Simulation summary

crystal  case  method  remark  singlet energy relative to the triplet (without ZPE) [eV]
gaseous MoHF2⁺  triplet, cation of: difluorohydridomolybdenum  ωB97M-V//ωB97X-D3(BJ)  the singlet is spin-contaminated, so the true gap may differ much  0.24